Simulation summary

Compound & Case & Functional & Remark & log₁₀ of the net reaction rate per surface site (s⁻¹) at 150 °C, side reactions ignored & log₁₀ of the net reaction rate per surface site (s⁻¹) at 250 °C, side reactions ignored & log₁₀ of the net reaction rate per surface site (s⁻¹) at 350 °C, side reactions ignored \\
\hline
amorphous HfO2 with 6.7 OH per nm² & reaction O-H* + LaCp3 → O-La(C5H5)2* + CpH (LaCp3 = tris(cyclopentadienyl)lanthanum) at a full inhibitor layer of butanethiol (bound by BuSH + OH* → C4H9S* + H2O; 3.3 per nm²), 1.19 nm² cell, gas at 10 Pa & transition-state theory on r²SCAN+rVV10 & not checked against measurements; one patch of a glass that a learned potential made; the inhibitors move aside, over an unknown barrier; with estimated vibrations & -10.0 & -8.4 & -7.4 \\
bare TiN(100) & reaction [C6H5N]H* + LaCp3 → [C6H5N]La(C5H5)2* + CpH (LaCp3 = tris(cyclopentadienyl)lanthanum) at a full inhibitor layer of aniline (bound by aniline → C6H6N* + ½ H2; 4.5 per nm²), less one molecule per cell,, 1.78 nm² cell, gas at 10 Pa & transition-state theory on r²SCAN+rVV10 & not checked against measurements; from a constrained structure, not a true saddle; the final products' energy is unknown; with estimated vibrations & -24.2 & -19.8 & -16.8 \\